Computed values

formula	symmetry	case	functional	electronic DOS in a window of about ±0.2 eV centered on the Fermi energy [states/eV per atom]
NiBi4	P4/nbm	-	HSE06	0.376
Ti₃GaAl₂	-	(100) film, ~8 Å slab cut parallel to {112} of the tetragonal parent structure, with In occupying the outermost Al sites	PBEsol	1.243